First-principles data

A Zn atom (bonded to 4 O; to 5 O without the defect; 3.92 Å from the defect) at interstitial H (charge -1; as a hydroxyl; nearest metals Ga at 2.3 Å, Zn at 2.5 Å, Zn at 2.6 Å, In at 3.0 Å and Zn at 3.1 Å) in a-InGaZnO<sub>4</sub> (cooling rate 3 K/ps) was studied in HSE06 on r²SCAN geometries (remark: such values missed their lab check; a learned potential made the glass; it may ionize in a larger cell; metals trap two of the electrons, and in HSE06 such forms are almost never as stable as charge +1), where its electric quadrupole interaction constant C_Q(⁶⁷Zn) equals -27.1 MHz.